Computed values

Zr3SeS5 (P31m) was studied in DD-RSH-CAM with spin-orbit coupling, where its theoretical band gap equals 1.65 eV.
LaBiTe3 (R3m) was studied in hybrid DFT (HSE06), where its theoretical band gap equals 1.28 eV.
Within DFT (r2SCAN), Li3Mg2Si5 (P4/mmm) is found to have a theoretical band gap of 0.00 eV.
ScSe2 (C2/m) was studied in hybrid DFT (HSE06), where its theoretical band gap equals 0.90 eV.
AcZrNbO6 (P312) was studied in PBE0, where its theoretical band gap equals 6.15 eV.
Within DFT (r2SCAN), Tm3O4F (C2/m) (remark: 4f levels left out) is found to have a theoretical band gap of 4.94 eV.
Y2AlTeSeBr3Cl2 (C2) was studied in hybrid DFT (HSE06), where its theoretical band gap equals 3.56 eV.
Within r²SCANh, Rh2WO6 (P42/mnm) is found to have a theoretical band gap of 0.88 eV.
Within DFT (r2SCAN), Sn4S5 (I4/m) is found to have a theoretical band gap of 0.00 eV.
CsSr2I5 (P21/c) was studied in hybrid DFT (HSE06), where its theoretical band gap equals 4.72 eV.
L12 Cu3Zn was studied in DFT (r2SCAN), where its theoretical band gap equals 0.00 eV.
Within DFT (r2SCAN), Mo4ReN3 (P3m1) is found to have a theoretical band gap of 0.00 eV.
Within hybrid DFT (HSE06), BPSe4 (I222) is found to have a theoretical band gap of 1.82 eV.
tellurium pentoxide (C2/c) was studied in hybrid DFT (HSE06), where its theoretical band gap equals 3.40 eV.
(SF3)(BF4) (P23) was studied in HSE06+D3, where its theoretical band gap equals 7.74 eV.
LiSbP2S6 (R3) was studied in DD-r²SCANH with spin-orbit coupling, where its theoretical band gap equals 2.56 eV.